Calculations on LaPt5Ga2 (Immm) with DFT-r2SCAN yield a La-site V_zz of 6.93 ×10²¹ V/m², an asymmetry parameter of the electric field gradient at La of 0.51, an absolute value of the nuclear quadrupole coupling constant of lanthanum of 34.5 MHz, a highest ν_NQR(La) of 7.20 MHz, a Ga-site V_zz of 6.47 ×10²¹ V/m² and an asymmetry parameter of the electric field gradient at Ga of 0.69.
Calculations on orthorhombic Y2Ir2Sn (Immm, #71) with DFT-r2SCAN yield an ε_2 at 3 eV excluding the intraband (Drude) term of 16 and an ε_2 at 5 eV excluding the intraband (Drude) term of 8.5.